| Formula | Space group | Functional | Result |
|---|---|---|---|
| tetragonal barium lanthanum cadmium selenide (Ba3La8CdSe16) | P-4 | r2SCAN, of the electrons alone, at long wavelengths | birefringence Δn 0.058; refractive index (RI) 2.789 |
| orthorhombic ZnGeAsP | I212121 | r2SCAN meta-GGA | crystal density 4.78 g/cc; E_hull (compound itself excluded from the hull) 8 meV/atom |